Computed values

crystal & symmetry & case & functional & remark & result \\
\hline
cotunnite-type europium dichloride & - & neutral Cl-site vacancy (12-fold site), supercell size: 24 atoms & DFT (PBEsol) & - & cell spin magnetic moment 57 Bohr magnetons; maximum site-projected spin moment 6.939 Bohr magnetons \\
NpAsS & #129 & neutral antisite S on the As sublattice, supercell size: 24 atoms & DFT (LDA) & - & DOS within ~0.4 eV of E_F 1.804 states/eV per atom; near-E_F spin polarization 86.14 %; maximum site-projected spin moment 3.219 Bohr magnetons \\
Sr2Ag3In4Sn intermetallic & #115 & neutral Ag-site vacancy (5-fold site), 30 atoms per supercell, pure elements as reference & PET-MAD-S 1.6 (machine-learned potential) & - & defect formation energy 0.6 eV \\
Sc6GeAs2Te3 & #2 & - & optB88-vdW & - & DOS within ~0.4 eV of E_F 0.412 states/eV per atom \\
sodium lithium antimonide NaLi2Sb & #225 & (110)-oriented surface, t_film = 7.2 Å & HISS+SOC & doubtful: it includes the strain energy of another functional's geometry & E_surf 0.6 J/m² \\
VW2 intermetallic & #139 & (001)-oriented surface, t_film = 13.9 Å & hybrid DFT (HSE06) & doubtful: it includes the strain energy of another functional's geometry & E_surf 4.7 J/m² \\
barium iridium oxide Ba3IrO6 & #12 & - & hybrid DFT (HSE06) & - & theoretical band-gap energy 1.7 eV \\
Ta2VMn2Co & Cmcm & - & DFT (PBEsol) & - & atomic volume 13 Å³/atom \\
Zr3NbBi intermetallic & #12 & (001)-oriented surface, t_film = 11.0 Å & DFT (r2SCAN) & - & E_surf 0.8 J/m² \\
Ga4Al2P3Sb3 & #8 & - & hybrid DFT (HSE06) & doubtful: it includes the strain energy of another functional's geometry & formation energy per atom -0.3 eV atom⁻¹ \\
SnAg2InBi intermetallic & #156 & - & hybrid DFT (HSE06) & - & theoretical band-gap energy 0.0 eV \\
Zr3PdAu2Zn3 intermetallic & #189 & (10-10)-oriented surface, t_film = 19.3 Å & DFT (r2SCAN) & - & work function 4.1 eV \\
Ca4Ni intermetallic & #166 & Ni-site Cu, site fraction 1/7 & DFT (LDA) & doubtful: it includes the strain energy of another functional's geometry & substitution energy E_sub 0.0 eV \\
β-zirconium monosilicide(100) surface & #63 & t_film = 5.6 Å & DFT (PBEsol) & - & work function 3.9 eV \\
MgPtNiAl intermetallic & #216 & - & DFT (PBEsol) & - & bulk modulus K 151 GPa \\
ScCuSe2 & C2/m & (001) surface, 11.7 Å film & DFT (r2SCAN) & - & E_surf 0.3 J/m² \\